| Crystal | System | Theory | Remark | Result |
|---|---|---|---|---|
| Ge lattice diffusion in face-centred cubic Rh | - | DFT-r2SCAN | this method missed its lab check | E<sub>m</sub> of the Ge–vacancy complex on Rh sites 1.48 eV |
| Ge diffusion along the coincidence interface of Rh(111) with Ti-terminated TiN(111) | matched at 16:13 surface cells, rotated by 13.9°, TiN strained by -0.4% and -0.4% | RPBE | the same calculation in r2SCAN missed its lab check; an idealized interface; metastable, as the host can rebuild around the defect | Ge_Rh–V_Rh pair migration barrier along [-101] 1.41 eV; Ge_Rh–V_Rh pair migration barrier along [1-21] 1.41 eV |